First-principles data

C15 HfZn2 [Fd-3m], neutral B interstitial, 24-atom cell by r2SCAN => largest shift of a host atom 0.526 Å
(100)-oriented molybdenum diarsenide surface [C2/m], 11.8 Å film by LDA => work function 4.8 eV